Computed values

a Si dangling bond (backed by two O and one Si) near the interface of SiO2 on Si(110) (1.4 Å into the amorphous SiO2 from interface 1, total charge 0, reaction: Si-F + H2O → Si-OH + HF) was studied in r2SCAN+rVV10 (remark: one path at one site in one model; the products have a lower arrangement; not checked against measurements), where its E$_{final}$ − [E(isolated neutral passivated site) + E(H$_{2}$O, gas)] equals 0.46 eV.